Y3Mg3IrCuZn (P-6), 193Ir Mössbauer resonance
functional: DFT-r2SCAN
quadrupole splitting (Ir): 4.31 mm/s
field gradient Vzz (Ir): 27.9 ×10²¹ V/m²
field gradient's asymmetry (Ir): 0.00

B2O3(01-11)/Bi2O2Te(112) junction
functional: r²SCAN+rVV10 with HSE06 band edges
remark: this method missed its lab check
conduction offset (film less substrate): 3.36 eV

TlGd(PO4)2 (I-4m2)
functional: r²SCAN + spin-orbit coupling
orbital moments (spins along c, Gd): 0.014 μB
orbital moments (spins along a, Gd): 0.013 μB

SrIrPt (Imma), 193Ir Mössbauer spectrum
functional: DFT-r2SCAN
quadrupole splitting (Ir): -2.61 mm/s
field gradient Vzz (Ir): -16.9 ×10²¹ V/m²
field gradient's asymmetry (Ir): 0.03

CaYSc (C2/m)
functional: DFT-r2SCAN
field gradient Vzz (Sc): -2.11 ×10²¹ V/m²
field gradient's asymmetry (Sc): 0.72
quadrupole coupling size (Sc): 11.2 MHz
highest NQR line (Sc): 2.28 MHz

cubic ZnTe, Hf_Zn
functional: r²SCAN+rVV10 with HSE06 band edges
transition level below conduction band (-1/-2): 0.16 eV

Nb4AuC2As (P-6m2), 197Au Mössbauer resonance
functional: DFT-r2SCAN
quadrupole splitting (Au): -3.47 mm/s
field gradient Vzz (Au): -32.7 ×10²¹ V/m²
field gradient's asymmetry (Au): 0.00

CuF3 (Im-3), at T = 300 K
functional: DFT-r2SCAN
median free path (heat carriers): 17 nm
median speed (heat carriers): 2.6 km/s
median lifetime (heat carriers): 6.9 ps

Fe5Co (C2/m)
functional: r²SCAN + spin-orbit coupling
orbital moments (spins along [0.14 0 1], Co): 0.067 μB

Ca2AuZn4Ge3 (P-4m2)
functional: DFT-r2SCAN
field gradient Vzz (Au): -15.2 ×10²¹ V/m²
field gradient's asymmetry (Au): 0.00

Rh2In9 (P2_1/c)
functional: DFT-r2SCAN
energy above hull: 4 meV/atom

MnCrGeO6 (P4_2nm)
functional: r²SCAN + spin-orbit coupling
orbital moments (spins along c, Mn): -0.013 μB

LiAuCm4O8 (Cmmm)
functional: DFT-r2SCAN
field gradient Vzz (Au): 24.4 ×10²¹ V/m²
field gradient's asymmetry (Au): 0.00

CaCo2Ga2B (P4/mmm)
functional: r²SCAN + spin-orbit coupling
orbital moments (spins along c, Co): 0.016 μB
orbital moments (spins along c, B): -0.004 μB

Tl3ErBi2S6 (C2/m)
functional: r²SCAN+rVV10
remark: 4f levels left out
computed band gap with spin-orbit coupling: 0.83 eV
computed least direct gap with spin-orbit coupling: 1.24 eV

chalcostibite CuSbS2, lattice parameters and atomic positions from r2SCAN+rVV10
functional: G₀W₀@HSE06
computed band gap: 1.79 eV
measured: optical gap 1.5 eV (surface oxidised to antimony oxide, optical measurements)

NbN contact to Ge(100)
functional: DFT-r2SCAN
interface energy: 1.56 J/m²

gamma2′-AuCd, 197Au Mössbauer resonance
functional: DFT-r2SCAN
quadrupole splitting (Au): 0.19 mm/s
field gradient Vzz (Au): 1.56 ×10²¹ V/m²
field gradient's asymmetry (Au): 0.88

β-Ga2O3, Nb_Ga, Wyckoff position 4i (0.34, 0, 0.19), at the chemical potential limit that most favours the defect
functional: r²SCAN with HSE06 band edges
remark: further charges may be stable
formation energy with Fermi level at valence band top (charge +2): -5.47 eV
formation energy with Fermi level at valence band top (charge +1): -2.35 eV

BaCu2SnS4 (P3_121)
functional: DFT-r2SCAN
hole polaron mass: 1.1 m_e

KPdPaSe3 (Cmcm)
functional: r²SCAN+rVV10 shifted to the HSE06 gap
direct absorption at 589 nm: 12 per μm

Ac4AuI5 (C2/m)
functional: r²SCAN+rVV10
field gradient Vzz (Au): 20.1 ×10²¹ V/m²
field gradient's asymmetry (Au): 0.86
quadrupole coupling size (Au): 266 MHz
highest NQR line (Au): 148 MHz

Y2CoRhGa (Imm2)
functional: r²SCAN + spin-orbit coupling
orbital moments (spins along c, Y): -0.005 μB

CrNiRhIr (Pmm2)
functional: DFT-r2SCAN
field gradient Vzz (Ir): 10.3 ×10²¹ V/m²
field gradient's asymmetry (Ir): 0.26

BaPdAs2 (Cmcm)
functional: r²SCAN + spin-orbit coupling
remark: The undoped crystal's own electrons and holes change the coefficient by 10 μV/K or more up to 10²¹ per cm³ at 300 K, up to 10²¹ at 600 K and up to 10²¹ at 900 K, and the second set's often at heavier doping and lower temperature too. Those values, of which some even have their sign reversed, hang on the overlap, and on giving electrons and holes the same relaxation time. r2SCAN can close a real gap
undoped Seebeck coefficient (b, 300 K): -7 μV/K

Na8Ga2O7 (P21/c), Co on Ga's site, site 4e at 0.19 0.72 0.15
functional: r²SCAN with HSE06 band edges
transition level above valence band (+2/+1): 0.06 eV
transition level below conduction band (+2/+1): 3.92 eV
transition level below conduction band (0/-1): 0.49 eV

AgZn2GaSe4 (Pm)
functional: DFT-r2SCAN
rms displacement at 298 K (Ga, a): 0.109 Å
rms displacement at 298 K (Ga, b): 0.111 Å
rms displacement at 298 K (Ga, c): 0.111 Å
rms displacement at 298 K (Se, a): 0.107 Å
rms displacement at 298 K (Se, b): 0.130 Å
rms displacement at 298 K (Se, c): 0.120 Å

ZrCo2Al5 (I4/mmm)
functional: DFT-r2SCAN
spin wave stiffness: 492 meV Å²
exchange stiffness: 0.91 pJ/m

CaFeCl6 (C2/c)
functional: DFT-HSE06
computed least direct gap: 1.62 eV

GePN3 (P2_1)
functional: DFT-r2SCAN
rms displacement at 298 K (N, a): 0.074 Å
rms displacement at 298 K (N, b): 0.070 Å
rms displacement at 298 K (N, c): 0.070 Å

AgCuPS4 (I-4)
functional: DFT-r2SCAN
rms displacement at 298 K (Ag, c): 0.240 Å
rms displacement at 298 K (Ag, perpendicular to c): 0.132 Å
rms displacement at 298 K (Cu, c): 0.154 Å
rms displacement at 298 K (Cu, perpendicular to c): 0.123 Å
rms displacement at 298 K (P, c): 0.108 Å
rms displacement at 298 K (P, perpendicular to c): 0.109 Å

C10H4Cl2N4S4 (P2_1/c)
functional: r²SCAN+rVV10 shifted to the HSE06 gap
direct absorption at 589 nm: 3.1 per μm